pyrochlore indium germanate, (001) in-plane biaxial strain of +3.6%, no out-of-plane cell relaxation
functional: DFT (r2SCAN)
mean nearest-neighbor separation: 1.991 Å
shortest In–neighbor distance in the first coordination shell: 2.163 Å
longest In bond length in the first coordination shell: 2.163 Å

Cd4SSe2Te in P3m1, +1% equibiaxial strain in (0001)
functional: PET-OMAD-S (machine-learned potential)
minimum optical phonon frequency ω_min at the Γ point (imaginary modes negative): 26.33 cm⁻¹